We ran r2SCAN+rVV10 with HSE06 band edges on P-3m1 La2O2S(0001) on F-43m InP(111)A, fit 2 and found that its valence band lineup (La2O2S measured from InP) is -1.85 eV and its conduction band lineup (La2O2S measured from InP) is 0.854 eV.